Calculated properties

formula  system  method  remark  Bader effective charge of the Y being attacked [e]  Bader charge of the leaving oxygen [e]  AIM charge on the fluorine atom from the reactant molecule [e]  Bader charge of the transferred hydrogen [e]
glassy Y2Si2O7  reaction Y-O + HF → Y-F + H-O of one molecule with one Y-O bond, at one 2.26 Å bond picked for a low transition state and for a low product, with the attacked Y bonded to 8 O, and the leaving O to 1 Si and 2 Y at angles of 98° and 141° to the bond, in the product  r2SCAN+rVV10  a learned potential made the glass; other bonds change too; the molecule falls apart with no barrier; the attacked bond doesn't fully break  2.34  -1.50  -0.79  0.67